- InGaAlTe4 (P-4), P-4 ordered phase, 67% dissimilar pairs: DFT-HSE06 density of states within about 0.4 eV of the Fermi energy 0.270 states/eV per atom
- Pb3STe2 (Immm): DFT-r2SCAN heat of formation -0.53 eV per atom
- Si3Se4 (C2/m): DFT-PBEsol cell volume per atom 20.5 A^3/atom
- CoAg7 (I4/mmm): DFT-r2SCAN transverse wave speed c_T in a polycrystalline solid 1.640 km/s, Θ_D (elastic) 215.6 K